Calculated properties

compound	symmetry	system	functional	remark	result
InGaS3	P61	Zn on Ga's site	r²SCAN, against HSE06's band edges	-	defect's donor level, below the conduction-band bottom 2.24 eV; defect's deepest level, from the nearer band edge 0.92 eV; dopant acceptor level above the valence-band top 0.92 eV
SnCuLi2BS5	C2221, No. 20	Ni dopant on a Cu site (Ni_Cu)	r²SCAN, against HSE06's band edges	-	defect's donor level, below the conduction-band bottom 1.89 eV; defect's acceptor level, above the valence-band top 2.18 eV; defect's deepest level, from the nearer band edge 0.64 eV; peak of the defect's emission 1.68 eV; defect's classical barrier to capture 3.30 eV
SnCa2Se3	C2/m, No. 12	H at an interstitial site (H_i)	r²SCAN, against HSE06's band edges	-	defect's donor level, below the conduction-band bottom 1.48 eV; defect's acceptor level, above the valence-band top 0.89 eV; defect's deepest level, from the nearer band edge 0.89 eV; formation energy of interstitial H⁺ at the valence-band top 1.10 eV
Al2GaTe3	C2/m, No. 12	Sb dopant on a Te site (Sb_Te)	r²SCAN+rVV10, against HSE06's band edges	-	defect's donor level, below the conduction-band bottom 1.95 eV; defect's acceptor level, above the valence-band top 0.45 eV; defect's deepest level, from the nearer band edge 0.45 eV; peak energy of the acceptor's emission 1.25 eV; defect's classical barrier to capture 1.31 eV
LiNbO3-type MgTiO3	R3c	O vacancy	r²SCAN, against HSE06's band edges	-	defect's donor level, below the conduction-band bottom 0.95 eV; defect's deepest level, from the nearer band edge 1.48 eV
BaSi2O5	C2/c	interstitial Cl	r²SCAN, against HSE06's band edges	-	defect's donor level, below the conduction-band bottom 4.34 eV; defect's deepest level, from the nearer band edge 2.23 eV; defect's acceptor level, above the valence-band top 2.23 eV
TiGa2Li2GeO8	R3, No. 146	H at an interstitial site (H_i)	r²SCAN, against HSE06's band edges	-	defect's donor level, below the conduction-band bottom 1.23 eV; defect's acceptor level, above the valence-band top 4.38 eV; defect's deepest level, from the nearer band edge 1.23 eV; formation energy of interstitial H⁺ at the valence-band top, from H2 gas -2.38 eV
ordered In0.2Ga0.8As	P21, No. 4	H at an interstitial site (H_i)	r²SCAN+rVV10, against HSE06's band edges	-	defect's donor level, below the conduction-band bottom 0.57 eV; defect's acceptor level, above the valence-band top 0.63 eV; defect's deepest level, from the nearer band edge 0.57 eV; formation energy of interstitial H⁺ at the valence-band top 1.51 eV
ZnBeTe2	P-4m2	interstitial H	r²SCAN+rVV10, against HSE06's band edges	-	defect's donor level, below the conduction-band bottom 1.86 eV; defect's acceptor level, above the valence-band top 0.67 eV; defect's deepest level, from the nearer band edge 0.67 eV; formation energy of interstitial H⁺ at the valence-band top 1.46 eV
Ti3O3N2	Cmcm, No. 63	Al dopant on a Ti site (Al_Ti)	r²SCAN, against HSE06's band edges	-	defect's donor level, below the conduction-band bottom 1.79 eV; defect's deepest level, from the nearer band edge 0.94 eV; height of Al's acceptor level above the valence-band top 0.94 eV
AlInO3	R-3, No. 148	H at an interstitial site (H_i)	a hydrogen-like model (on r²SCAN's band mass)	a hydrogen-like estimate	defect's donor level, below the conduction-band bottom 0.03 eV; defect's deepest level, from the nearer band edge 0.03 eV
MgAl2GeSb4	I-42m	interstitial H	r²SCAN+rVV10, against HSE06's band edges	-	defect's donor level, below the conduction-band bottom 0.53 eV; defect's acceptor level, above the valence-band top 0.56 eV; defect's deepest level, from the nearer band edge 0.53 eV; formation energy of interstitial H⁺ at the valence-band top 1.17 eV